First-principles data

Q: What does PBE+D3(BJ) give for an atomically thin sheet of Sb$_{2}$Se$_{2}$Te (R3m, No. 160) (3L)?
A: The ⟨d$_{NN}$⟩ is 2.911 Å, the z$_{max}$ − z$_{min}$ of the atomic positions is 26.10 Å and the mean spacing of neighbouring layers is 9.571 Å.

Q: What does DFT-r2SCAN give for the (110) face of body-centered cubic tantalum metal (18.6 Å thick film)?
A: The density of states N(E) averaged over approximately E$_{F}$ ± 0.2 eV is 1.228 states/eV per atom.

Task: estimate the DFT (LDA) result for Sb$_{\mathrm{Ge}}$ (next to 3 Sn and 3 Zr) in ordered ZrGe$_{0.75}$Sn$_{0.25}$ (P3m1, No. 156) (8.33% Sb-doped, at a (0001) biaxial strain of +2.4% (ordered structure's axes)).
Answer: density of states N(E) averaged over approximately E$_{F}$ ± 0.4 eV 0.760 states/eV per atom

Q: What does DFT-PBE give for ordered Sc$_{0.8}$In$_{0.2}$N (Immm, No. 71)?
A: The computed width of the largest electronic gap close to E$_{F}$ is 0.603 eV and the computed HOMO-LUMO gap is 0.603 eV.

Q: What does DFT-r2SCAN give for CuZn (R$\bar{3}$m, No. 166)?
A: The density of states N(E) averaged over approximately E$_{F}$ ± 0.4 eV is 0.263 states/eV per atom.

Task: estimate the DFT-PBE result for the strontium ruthenium tin oxide Sr₂RuSnO₆ (I4/m) (remark: not the ground state).
Answer: cell parameter a 5.676 Å and c-axis length 8.195 Å

Task: estimate the TPSS result for Nb$_{\mathrm{Zr}}$ in zirconium diphosphide (Pnma, No. 62) (substitution level 1/8).
Answer: density of states N(E) averaged over approximately E$_{F}$ ± 0.4 eV 0.233 states/eV per atom

Q: What does DFT-PBE give for the (100) surface of HfZrAl6 (I4mm) (8.0 Å film) (remark: doubtful: it includes the strain energy of another functional's geometry)?
A: The surface energy γ is 1.70 J/m^2.

Task: estimate the PBE+D3(BJ) result for Bi substituting for Se (site 1 of 2) in SnSSe (P3m1) (1 in 8).
Answer: cell parameter a 3.740 Å, c-axis length 12.07 Å, mean distance between the dopant and its 3 nearest neighbours 3.038 Å and per-atom volume change ΔV/V$_{0}$ 1.113 %

Task: estimate the DFT-PBE result for IrPt$_{3}$Si$_{4}$ (Pm, No. 6).
Answer: ΔH$_{f}$ -0.70 eV atom⁻¹

Q: What does GFN1-xTB (tight binding) give for a neutral Ge vacancy (site 7 of 7) in Ge7C (P3m1) (32-atom cell)?
A: The density of states N(E) averaged over approximately E$_{F}$ ± 0.4 eV is 0.248 states/eV per atom.

Task: estimate the PBE+D3 result for the (100) face of In$_{2}$GaNSb$_{2}$ (I$\bar{4}$m2, No. 119) (4.1 Å thick film) (remark: doubtful).
Answer: workfunction 4.02 eV

Task: estimate the PET-OMAD-S (machine-learned potential) result for the (010) face of Al$_{6}$As$_{3}$SbP$_{2}$ (Cm, No. 8) (6.0 Å thick film).
Answer: surface energy γ 0.91 J/m^2

Task: estimate the RPBE result for ordered In$_{0.5}$Al$_{0.5}$P$_{0.5}$Sb$_{0.5}$ (R3m, No. 160).
Answer: density of states N(E) averaged over approximately E$_{F}$ ± 0.2 eV 0.052 states/eV per atom

Task: estimate the DFT-PBEsol result for Hf$_{3}$AlC (Cmcm, No. 63).
Answer: ΔH$_{f}$ -0.63 eV atom⁻¹

Q: What does DFT (LDA) give for the (110) face of InLiO (P4/mmm, No. 123) (6.2 Å thick film)?
A: The density of states N(E) averaged over approximately E$_{F}$ ± 0.2 eV is 0.172 states/eV per atom.

Task: estimate the PET-OMat-S (machine-learned potential) result for Al2B2P3N (Fmm2).
Answer: transverse wave speed c$_{T}$ in a polycrystalline solid 5.454 km/s and Θ$_{D}$ (elastic) 753.9 K

Task: estimate the DFT-r2SCAN result for Mg3STe2 (C2/m).
Answer: harmonic average of the effective mass of holes over crystal directions 0.352 m₀

Q: What does DFT-HSE06 give for an atomically thin sheet of germanium monoselenide?
A: The computed width of the largest electronic gap close to E$_{F}$ is 1.646 eV and the computed HOMO-LUMO gap is 1.646 eV.

Task: estimate the DFT-PBEsol result for Sn substituting for Sb in K5CuSb2 (R-3m) (under +1.2% of biaxial strain in the (0001) plane (on the ordered crystal's own axes), 1 in 8).
Answer: substitutional energy 1.40 eV

Q: What does SevenNet-l3i5 (machine-learned potential) give for neutral Va$_{\mathrm{Ta}}$ in 2H-tantalum diselenide (P6$_{3}$/mmc, No. 194) (Ta-rich environment, 24 atoms per supercell) (remark: doubtful: it includes the strain energy of another functional's geometry)?
A: The E$_{f}$ is 3.35 eV.

Task: estimate the DFT-r2SCAN result for the (010) face of orthorhombic copper germanium selenide (11.9 Å thick film) (remark: doubtful).
Answer: density of states N(E) averaged over approximately E$_{F}$ ± 0.2 eV 0.126 states/eV per atom

Task: estimate the DFT-PBE result for Nb substituting for Ti in TiO2 (P3121) (1 in 9) (remark: doubtful).
Answer: total magnetic moment per cell 0.000 Bohr magnetons and largest on-site spin moment 0.000 Bohr magnetons

Task: estimate the MACE-MPA-0 (machine-learned potential) result for SrPd$_{4}$Pt (Cmmm, No. 65).
Answer: transverse wave speed c$_{T}$ in a polycrystalline solid 2.125 km/s and Θ$_{D}$ (elastic) 264.0 K